First-principles data

With r2SCAN + SOC, we obtain for ZnSc2F8 (C2/m) a valence spin splitting of 0.00 meV, a valence spin splitting coefficient α of 0.00 eV Å, a conduction spin splitting of 0.00 meV and a conduction spin splitting coefficient α of 0.00 eV Å.